Formula, Symmetry, Method, Compression modulus [GPa]
Pt₂CdMgO₆, R3, MACE-MPA-0+D3(BJ) (machine-learned potential), 177